First-principles data

At the r²SCAN+rVV10 level, the band of the Hf-N stretch of N bonded to two C and Hf (mixed with the rock of CH3 bonded to C; skeletal bend at N bonded to two C and Hf; 3 modes per cell) at the reacting site after the step Si-H* + Hf(NEtMe)4 → Si-Hf(NEtMe)3* + HNEtMe on Si(100)-(2×1):H with one H bonded to each Si of every dimer (1.2 nm² per periodic cell) (remark: the product may have lower forms) shows a harmonic wavenumber of the band's lowest mode of 573 cm-1 and a harmonic wavenumber of the band's highest mode of 583 cm-1.